Within rev-vdW-DF2, an isolated Zn adatom on the clean (001) surface of tetragonal β-Mo₂N-type W₂N (remark: the same calculation in r2SCAN+rVV10 missed its lab check on metal adatoms; the surface is metastable, as it has a lower form) is found to have an adsorption energy referenced to the isolated gas-phase atom (negative if bound) of -1.589 eV.

Within BEEF-vdW on rev-vdW-DF2 geometries, an ordered monolayer of the sulfonic acid C12H26O3S (R-SO3H → RSO3* + H*, R = dodecyl, H* on a surface anion) on unfunctionalized RuO₂(110) (3.4 × 10¹⁴ molecules/cm², 2 per cell) (remark: not checked against measurements; r2SCAN+rVV10's magnetism here may be an artefact) is found to have a substrate workfunction (WF) before SAM deposition of 5.79 eV.

SiH2CH3 adsorbed on Si-terminated tetragonal WSi2(112) precovered with 4.0 N(CH3)2 per nm² (1.24 nm² cell) was studied in r²SCAN+rVV10//rev-vdW-DF2 (remark: the same calculation in rev-vdW-DF2 missed its lab check on clean surfaces; an adsorbed state may be short-lived), where its change in adsorption energy relative to the clean surface (positive = weaker binding) equals 0.53 eV.

Within optB88-vdW//rev-vdW-DF2, the reaction Pt(CH3)2(cod)(g) + CH3CH(CH3)OH(g) → Pt(s) + CH3C(CH3)O(g) + 5 C2H2(g) + 5 H2(g) (cod: 1,5-cyclooctadiene) (remark: this method missed its lab check, putting depositions too far uphill) is found to have an electronic energy change of the reaction, ΔE of 12.97 eV, a free energy change of the reaction at 200 °C, 1 bar of each gas of 5.01 eV, a free energy change of the reaction at 300 °C, 1 bar of each gas of 3.66 eV and a free energy change of the reaction at 400 °C, 1 bar of each gas of 2.30 eV.

Within PBE0-D3(BJ) on r²SCAN+rVV10 geometries, the reaction Si-H + HBr → Si-Br + H2 of one molecule with one Si-H bond in hydrogenated amorphous silicon (a-Si:H) containing 10% hydrogen (H₁₂Si₁₀₈ supercell) (at a 1.5 Å bond chosen as representative, where the Si under attack has one H neighbor at 1.50 Å and three Si at 2.33, 2.35 and 2.48 Å, and the leaving H is bound to 1 Si) (remark: not checked against measurements; a learned potential made the glass; some cells of the glass have a lower form) is found to have an energy of the molecular precursor state relative to the gas-phase molecule plus the empty glass of 0.84 eV.

Within r2SCAN meta-GGA, Cl trapped at a vacancy of Zr in ZrSi2 [Cmcm] (Cl next to 3 Zr and 7 Si, host Si displaced off the lattice sites, including the vacancy's formation, Cl taken from HCl with release of H2, removed Zr referred to the pure element) (remark: not checked against measurements) is found to have a dissolution energy neglecting zero-point vibrations of 6.19 eV and a solution energy E_sol including zero-point energy of 6.18 eV.

Within DD-RSH-CAM, strontium substituting for aluminum in YAG (yttrium aluminum garnet) [Ia-3d, no. 230] (substitutional site 16a, coordination number 6 with O ligands, mean bond length at the site 1.92 Å) is found to have a Sr–O nearest-neighbour bond length for charge +1 of 2.30 Å, a Sr off-site displacement, q = +1 of 0.24 Å, a Sr–O nearest-neighbour bond length for charge -1 of 2.31 Å and a Sr off-site displacement, q = -1 of 0.00 Å.

The reaction HBr(g) → HBr(surface, split or whole) on (1-102) surface of α-Al₂O₃ with 6.6 HBr per nm² adsorbed on the clean surface (cell area 1.22 nm²) was studied in HSE06//r²SCAN+rVV10 (remark: not checked against measurements; a rebuilt layer, which a real surface needn't reach), where its average reaction energy from zero to this coverage equals -1.39 eV and its mean ΔE_rxn from 4.1 nm⁻² up to this coverage equals -0.84 eV.

Within optB88-vdW//rev-vdW-DF2, iPr-dad adsorbed on Ni/Si-terminated NiSi(010) (axes b < a < c) (iPr-dad: 1,4-diisopropyl-1,4-diazabutadiene) (remark: the same calculation in rev-vdW-DF2 missed its lab check) is found to have an Ead (negative = bound) of -3.33 eV and a formation energy E_f with respect to gaseous CH₄, NH₃ and H₂ of 4.86 eV.

The etch step (*N)2(*NH)SiF + HF(g) + HF(g) → (*N)(*NH)SiF2 + *NH + HF(g) (HF breaking the Si-N back bond (to *N), with a second HF as the proton's relay) on amorphous Si₃N₄ with 4.3 × 10¹⁴ F/cm² and 4.3 × 10¹⁴ NH/cm² (site: Si, initial bonds: F 1.59 Å, N 1.69 Å, N 1.80 Å, N 1.84 Å, bond broken: 1.80 Å, cell area: 1.16 nm²) was studied in r²SCAN+rVV10 (remark: not checked against measurements; its edge-sharing tetrahedra may be unusually reactive; one patch of a glass that a learned potential made; one site of one small amorphous model; the surface is metastable, as it has a lower form), where its reaction energy from separated reactants to adsorbed products equals -0.95 eV.

Pt solute atom at the [1-10]-axis Σ11 symmetric tilt CSL boundary on the (113) plane of fcc Rh (solute coverage of one atom per 0.84 nm²) was studied in r2SCAN meta-GGA (remark: this method missed its lab check), where its E_seg,min (from a bulk Rh substitutional site, negative if bound) equals -0.11 eV.

the aqueous conversion of [Pb(C6H5O2)(H2O)2]⁺ (distorted seesaw, singlet, ligand bound by 1 phenolic O and 1 phenolic OH, protonated at coordinated phenolic O) to [Pb(C6H5O2)(H2O)3]⁺ (seesaw, singlet, ligand bound by 1 phenolic O, protonated at phenolic O) (balanced by liquid water; ligand, in any protonation state: catecholate) was studied in LC-ωPBE-D3(BJ)/SMD//B3LYP-D4 with no outer waters (remark: not checked against measurements), where its standard free energy change ΔG° at 25 °C equals 20.1 kJ/mol.

An O atom (neighbours Ga at 1.89 Å (which has 4 O), Ga at 1.97 Å (4 O), In at 2.23 Å (6 O), In at 2.43 Å (5 O); 3.97 Å from the defect) at an O vacancy (charge +2; the missing O was bonded to 2 In and 2 Ga; nearest metals Ga at 2.0 Å, Ga at 2.1 Å, In at 2.6 Å, In at 2.7 Å and In at 3.6 Å) in amorphous In-Ga-O with In:Ga = 3:1 was studied in HSE06 ΔSCF on r²SCAN geometries (remark: not checked against measurements; a learned potential made the glass; without the cell's charged background, about 0.2 eV higher per unit of positive charge), where its O 1s core-level binding energy shift relative to the O average in the defect-free film equals 1.08 eV.

Within DD-PBE0 on HSE06 geometries, cadmium substituting for gallium paired with oxygen substituting for phosphorus in cubic gallium(III) phosphide (charge -1, spin 1/2, about C3v symmetry, nucleus: Ga with 4 P at 2.36 to 2.38 Å, 4.0 Å from the atom with the most spin, mean of 6 alike) (remark: this charge is never the stable one; probably depends on the cell's size) is found to have a site spin magnetisation (Voronoi-cell integration) of 0.016 electrons.

Within HISS, tungsten substituting for hafnium paired with a hydrogen interstitial in ordered Hf₀.₅Zr₀.₅O₂ [Pc, no. 7] (spin state with total moment 1 μB for defect charge 0 and 2 μB for defect charge -1, metastable form of the defect at charge 0) (remark: the host also self-traps holes; such values missed their lab check) is found to have a luminescence band width at 0 K for capture of a hole by the defect with charge -1 of 0.55 eV.

the aqueous acid–base equilibrium [CeF₄(H₂O)₄] ⇌ [CeF₄(OH)(H₂O)₂]⁻ + H⁺ + H₂O was studied in ωB97M-V/C-PCM//B3LYP-D4 with no outer waters and a literature proton hydration energy (remark: the same calculation in ωB97M-V/SMD missed its lab check), where its pK_a at 25 °C equals 5.3.

The etch step *Ga + *NH2 + HF(g) → *Ga-F + NH3(g) (HF turning NH2 into NH3; once the site has reacted with 1 HF) on GaN(10-10), with one F on each top Ga and one H on each top N (0.99 nm² cell) was studied in r²SCAN+rVV10 (remark: the saddle covers only a later part of the step; so low a frequency is only rough), where its transition-state imaginary frequency ν‡ (lower limit) equals 178 cm⁻¹.

Within rev-vdW-DF2, CH₂OH on PF₃/Ru(0001) at a precoverage of 2.9 PF₃/nm² (A = 1.02 nm²) is found to have a shortest C–Ru bond length between adsorbate and surface of 2.14 Å, a shortest H–Ru bond length between adsorbate and surface of 1.98 Å, a shortest O–Ru bond length between adsorbate and surface of 2.24 Å, a longest C–H bond in the adsorbed species of 1.15 Å, a d_C–O of the adsorbed species of 1.47 Å and a d_O–H of the adsorbed species of 0.98 Å.

An In atom (bonded to 6 O at 2.11 to 2.38 Å) in amorphous In-Zn-O with In:Zn = 5:1 (quenched structure 5, no defects) was studied in r2SCAN meta-GGA (remark: such values missed their lab check, which had only other elements; a learned potential made the glass), where its C_Q (e²qQ/h) of ¹¹⁵In equals 159 MHz and its η (EFG) equals 0.28.

the attack of aqueous HF on SiH(SiH₃)₂–H (molecular model of Si) with Si–H bond rupture (1 M etchant, 2 more waters treated explicitly, associative channel) was studied in B3LYP-D4/C-PCM (remark: this method missed its lab check), where its free energy rise between the two structures that determine the ωB97M-V barrier (25 °C) equals 139.3 kJ/mol.

Within dielectric-dependent range-separated hybrid r²SCAN, Co on Zr's site in free-standing monolayer 1T-ZrSe2 (remark: such values missed their lab check) is found to have a (−1/−2) defect level above the top of the valence band of 1.01 eV, a (−1/−2) defect level below the bottom of the conduction band of 0.81 eV and a vacuum-referenced (-1/-2) charge transition level of -5.48 eV.

A Zn atom (neighbours O at 1.92, 1.93 and 1.98 Å; H at 1.75 Å; nearest metal Ga at 2.96 Å; 1.75 Å from the defect) at an O vacancy holding two H (charge 0; as two H on metals; the missing O was bonded to 4 In; nearest metals In at 2.1 Å, In at 2.2 Å, In at 2.4 Å, In at 2.6 Å and In at 3.8 Å) in In-Ga-Zn oxide (amorphous, 3:1:1 metal atomic ratio) was studied in HSE06 ΔSCF on r²SCAN geometries (remark: not checked against measurements; a learned potential made the glass; the structure isn't a minimum in HSE06), where its Zn 2p core-level binding energy shift relative to the Zn average in the defect-free film equals 0.05 eV.

Within ωB97M-V/SMD//B3LYP-D4 with no outer waters, [Cu(C₄H₄O₄)(H₂O)]⁻ dissolved in water (distorted T-shaped, singlet, ligand bound by 2 carboxyl O; ligand, in any protonation state: succinate) is found to have a Cu IAO atomic charge of 0.73 e, an intrinsic atomic orbital charge on the succinate ligand of -1.82 e, an IAO-derived charge of the aquo ligand of 0.09 e and a highest IAO charge on any H atom of 0.439 e.

Within r²SCAN-D4//ωB97X-D3(BJ), the gas-phase addition Mo((CH3)3CN)2Cl2 + HCl → Mo((CH3)3CNH)((CH3)3CN)Cl3 (remark: not checked against measurements) is found to have an enthalpy change from reactants to products at 298 K of -72.9 kJ/mol.